Calculations on trigonal RbHo(SO₄)₂ (P-3) with r²SCAN yield an electron density of states mass of 0.59 m_e, an effective density of conduction states at 300 K of 1.1e+19 per cm³, a distance to the next conduction band of 0.32 eV, a hole mass of 9.6 m_e, a hole density of states mass of 19 m_e and an effective density of valence states at 300 K of 2.1e+21 per cm³.

With r²SCAN, we obtain for rhombohedral Ga₂O₃ (gallium oxide) (R3m) an electron density of states mass of 0.25 m_e, an effective density of conduction states at 300 K of 3.1e+18 per cm³, a distance to the next conduction band of 3.57 eV, a hole mass of 1.3 m_e, a hole density of states mass of 2.2 m_e and an effective density of valence states at 300 K of 8.5e+19 per cm³.

With r2SCAN+rVV10, we obtain for Y7RhBr12 (R-3) an electron density of states mass of 6.9 m_e, an effective density of conduction states at 300 K of 4.5e+20 per cm³, a distance to the next conduction band of 0.13 eV, a hole mass of 1.9 m_e, a hole density of states mass of 5.5 m_e and an effective density of valence states at 300 K of 3.3e+20 per cm³.

Calculations on triclinic C₁₃H₁₉ClO₃ (P-1) with r2SCAN+rVV10 yield an electron density of states mass of 17 m_e, an effective density of conduction states at 300 K of 1.8e+21 per cm³, a distance to the next conduction band of 0.00 eV, a hole mass of 40 m_e, a hole density of states mass of 19 m_e and an effective density of valence states at 300 K of 2e+21 per cm³.

With r2SCAN+U, we obtain for rhombohedral Ca₂DyUO₆ (R3) an electron density of states mass of 7.7 m_e, an effective density of conduction states at 300 K of 5.4e+20 per cm³, a distance to the next conduction band of its spin of 0.00 eV, a distance to the conduction bottom of the other spin of 0.20 eV, a hole density of states mass of 38 m_e and an effective density of valence states at 300 K of 5.8e+21 per cm³.

With r2SCAN+rVV10, we obtain for Cs2Ca2BiSb (P4mm) an electron density of states mass of 0.22 m_e, an effective density of conduction states at 300 K of 2.7e+18 per cm³, a distance to the next conduction band of 0.08 eV, a hole mass of 3.7 m_e, a hole density of states mass of 9.2 m_e and an effective density of valence states at 300 K of 7e+20 per cm³.

With r2SCAN+rVV10, we obtain for Cs2NaAmCl6 (Fm-3m) an electron density of states mass of 3.7 m_e, an effective density of conduction states at 300 K of 1.8e+20 per cm³, a distance to the next conduction band of its spin of 3.52 eV, a distance to the conduction bottom of the other spin of 2.57 eV, a hole mass of 13 m_e and a hole density of states mass of 12 m_e.

With r²SCAN, we obtain for K4CuGe2O7 (P-1) an electron density of states mass of 21 m_e, an effective density of conduction states at 300 K of 2.4e+21 per cm³, a distance to the next conduction band of its spin of 0.92 eV, a hole density of states mass of 19 m_e, an effective density of valence states at 300 K of 2e+21 per cm³ and a distance to the next valence band of its spin of 0.80 eV.

With r2SCAN+rVV10, we obtain for tetragonal Zn₂SiTe₄ (I-42m) an electron density of states mass of 0.57 m_e, an effective density of conduction states at 300 K of 1.1e+19 per cm³, a distance to the next conduction band of 0.65 eV, a hole mass of 0.67 m_e, a hole density of states mass of 3.8 m_e and an effective density of valence states at 300 K of 1.9e+20 per cm³.

With r2SCAN+rVV10, we obtain for triclinic C₁₁H₉FN₂O₂ (P-1) an electron density of states mass of 7.4 m_e, an effective density of conduction states at 300 K of 5e+20 per cm³, a distance to the next conduction band of 0.25 eV, a hole mass of 5.0 m_e, a hole density of states mass of 4.9 m_e and an effective density of valence states at 300 K of 2.7e+20 per cm³.

Calculations on orthorhombic CH₂ClI (Pna2₁) with r2SCAN+rVV10 yield an electron density of states mass of 3.2 m_e, an effective density of conduction states at 300 K of 1.4e+20 per cm³, a distance to the next conduction band of 0.00 eV, a hole mass of 6.9 m_e, a hole density of states mass of 9.3 m_e and an effective density of valence states at 300 K of 7.1e+20 per cm³.

With r2SCAN+rVV10, we obtain for Na2HgGeBr6 (R3) an electron density of states mass of 2.9 m_e, an effective density of conduction states at 300 K of 1.3e+20 per cm³, a distance to the next conduction band of 1.65 eV, a hole mass of 8.3 m_e, a hole density of states mass of 13 m_e and an effective density of valence states at 300 K of 1.1e+21 per cm³.

Calculations on orthorhombic GaH₂Cl₃ (Cmcm) with r2SCAN+rVV10 yield an electron density of states mass of 1.8 m_e, an effective density of conduction states at 300 K of 6e+19 per cm³, a distance to the next conduction band of 0.58 eV, a hole mass of 4.4 m_e, a hole density of states mass of 6.5 m_e and an effective density of valence states at 300 K of 4.2e+20 per cm³.

Calculations on monoclinic K₂ErBiSe₄ (P2/m) with r2SCAN+rVV10 yield an electron density of states mass of 0.52 m_e, an effective density of conduction states at 300 K of 9.4e+18 per cm³, a distance to the next conduction band of 0.56 eV, a hole mass of 1.1 m_e, a hole density of states mass of 2.1 m_e and an effective density of valence states at 300 K of 7.4e+19 per cm³.

Calculations on C2H7N7O3 (Fdd2) with r2SCAN+rVV10 yield an electron density of states mass of 5.3 m_e, an effective density of conduction states at 300 K of 3e+20 per cm³, a distance to the next conduction band of 0.00 eV, a hole mass of 19 m_e, a hole density of states mass of 11 m_e and an effective density of valence states at 300 K of 9.1e+20 per cm³.

Calculations on orthorhombic TaSbO₄ (Pnna) with r²SCAN yield an electron density of states mass of 3.2 m_e, an effective density of conduction states at 300 K of 1.4e+20 per cm³, a distance to the next conduction band of 0.00 eV, a hole mass of 3.0 m_e, a hole density of states mass of 5.2 m_e and an effective density of valence states at 300 K of 3e+20 per cm³.

With r2SCAN+rVV10, we obtain for rhombohedral Tl₄Tb₃TmS₈ (R-3m) an electron density of states mass of 1.9 m_e, an effective density of conduction states at 300 K of 6.5e+19 per cm³, a distance to the next conduction band of 0.00 eV, a hole mass of 0.36 m_e, a hole density of states mass of 0.40 m_e and an effective density of valence states at 300 K of 6.4e+18 per cm³.

Calculations on wurtsalt ZnZrN₂ (P3m1) with r²SCAN yield an electron density of states mass of 8.9 m_e, an effective density of conduction states at 300 K of 6.7e+20 per cm³, a distance to the next conduction band of 1.56 eV, a hole mass of 0.61 m_e, a hole density of states mass of 1.2 m_e and an effective density of valence states at 300 K of 3.4e+19 per cm³.

Calculations on rhombohedral ZnWF₆ (R-3) with r2SCAN+U yield an electron density of states mass of 19 m_e, an effective density of conduction states at 300 K of 2.1e+21 per cm³, a distance to the next conduction band of its spin of 1.50 eV, a distance to the conduction bottom of the other spin of 1.03 eV, a hole mass of 8.7 m_e and a hole density of states mass of 15 m_e.

Calculations on monoclinic Ca₂CeZrAs₄ (P2/m) with r²SCAN yield an electron density of states mass of 0.62 m_e, an effective density of conduction states at 300 K of 1.2e+19 per cm³, a distance to the next conduction band of 0.01 eV, a hole mass of 0.63 m_e, a hole density of states mass of 0.99 m_e and an effective density of valence states at 300 K of 2.5e+19 per cm³.

With r2SCAN+rVV10, we obtain for triclinic C₆H₇ClINO₄ (P-1) an electron density of states mass of 3.9 m_e, an effective density of conduction states at 300 K of 1.9e+20 per cm³, a distance to the next conduction band of 0.05 eV, a hole mass of 5.7 m_e, a hole density of states mass of 9.0 m_e and an effective density of valence states at 300 K of 6.8e+20 per cm³.

Calculations on triclinic C₁₁H₁₇F₃N₂O₂ (P-1) with r2SCAN+rVV10 yield an electron density of states mass of 5.8 m_e, an effective density of conduction states at 300 K of 3.5e+20 per cm³, a distance to the next conduction band of 0.20 eV, a hole mass of 4.0 m_e, a hole density of states mass of 4.7 m_e and an effective density of valence states at 300 K of 2.6e+20 per cm³.

Calculations on cubic Ca₆ZrSe₈ (Fm-3m) with r2SCAN+rVV10 yield an electron density of states mass of 2.0 m_e, an effective density of conduction states at 300 K of 7.3e+19 per cm³, a distance to the next conduction band of 0.00 eV, a hole mass of 1.0 m_e, a hole density of states mass of 2.0 m_e and an effective density of valence states at 300 K of 7.1e+19 per cm³.

Calculations on Ce4WO10 (I4/m) with r2SCAN+U yield an electron density of states mass of 23 m_e, an effective density of conduction states at 300 K of 2.9e+21 per cm³, a distance to the next conduction band of its spin of 0.00 eV, a distance to the conduction bottom of the other spin of 0.03 eV, a hole mass of 6.7 m_e and a hole density of states mass of 6.6 m_e.

With r2SCAN+rVV10, we obtain for Ca4P2Te (Fd-3m) an electron density of states mass of 0.64 m_e, an effective density of conduction states at 300 K of 1.3e+19 per cm³, a distance to the next conduction band of 0.78 eV, a hole mass of 2.5 m_e, a hole density of states mass of 8.7 m_e and an effective density of valence states at 300 K of 6.4e+20 per cm³.

With r2SCAN+rVV10, we obtain for GeSbF5 (P1) an electron density of states mass of 4.7 m_e, an effective density of conduction states at 300 K of 2.6e+20 per cm³, a distance to the next conduction band of 0.19 eV, a hole mass of 5.5 m_e, a hole density of states mass of 5.1 m_e and an effective density of valence states at 300 K of 2.9e+20 per cm³.

With r²SCAN, we obtain for monoclinic Au₃P₁₁ (Cm) an electron density of states mass of 1.4 m_e, an effective density of conduction states at 300 K of 3.9e+19 per cm³, a distance to the next conduction band of 0.43 eV, a hole mass of 0.29 m_e, a hole density of states mass of 0.36 m_e and an effective density of valence states at 300 K of 5.4e+18 per cm³.

With r²SCAN, we obtain for Fr2TlGdF6 (Fm-3m) an electron density of states mass of 28 m_e, an effective density of conduction states at 300 K of 3.8e+21 per cm³, a distance to the next conduction band of its spin of 0.05 eV, a distance to the conduction bottom of the other spin of 0.09 eV, a hole mass of 1.0 m_e and a hole density of states mass of 1.5 m_e.

Calculations on SrLaScO4 (Cmc21) with r²SCAN yield an electron density of states mass of 1.2 m_e, an effective density of conduction states at 300 K of 3.3e+19 per cm³, a distance to the next conduction band of 0.20 eV, a hole mass of 1.5 m_e, a hole density of states mass of 2.5 m_e and an effective density of valence states at 300 K of 9.9e+19 per cm³.

With r2SCAN+rVV10, we obtain for triclinic C₄H₇ON (P-1) an electron density of states mass of 8.2 m_e, an effective density of conduction states at 300 K of 5.9e+20 per cm³, a distance to the next conduction band of 0.30 eV, a hole mass of 7.5 m_e, a hole density of states mass of 9.1 m_e and an effective density of valence states at 300 K of 6.9e+20 per cm³.

Calculations on RaGeF6 (R-3) with r²SCAN yield an electron density of states mass of 0.53 m_e, an effective density of conduction states at 300 K of 9.7e+18 per cm³, a distance to the next conduction band of 3.81 eV, a hole mass of 8.1 m_e, a hole density of states mass of 8.3 m_e and an effective density of valence states at 300 K of 6e+20 per cm³.

With r2SCAN+U, we obtain for monoclinic AuCr₃O₈ (C2/m) an electron density of states mass of 7.6 m_e, an effective density of conduction states at 300 K of 5.3e+20 per cm³, a distance to the next conduction band of its spin of 0.01 eV, a hole mass of 2.7 m_e, a hole density of states mass of 2.8 m_e and an effective density of valence states at 300 K of 1.1e+20 per cm³.